| crystal | symmetry | system | method | N(E) within ~0.2 eV of EF [states/eV per atom] |
|---|---|---|---|---|
| RuRh2Pd(11-20) surface | R-3m | thickness t = 9.4 Å | HSE06 hybrid DFT | 0.871 |